{"compound": "K₃Sc(PO₄)₂", "space_group": "P3̄", "method": "r²SCAN", "density of states effective mass for electrons [m₀]": 3.1, "conduction-band effective DOS at 300 K [per cm³]": 1.3e+20, "energy offset of the second conduction band from the first [eV]": 0.10, "mh* [m₀]": 7.2, "hole DOS effective mass [m₀]": 18, "effective density of states in the valence band at 300 K [per cm³]": 1.9e+21}
{"compound": "MgVAs₂O₇", "space_group": "P2₁/c", "method": "r2SCAN+U", "density of states effective mass for electrons [m₀]": 6.0, "conduction-band effective DOS at 300 K [per cm³]": 3.7e+20, "splitting between the lowest CB and the next like-spin CB [eV]": 0.00, "spin splitting between the conduction band edges [eV]": 0.65, "mh* [m₀]": 16, "hole DOS effective mass [m₀]": 7.8}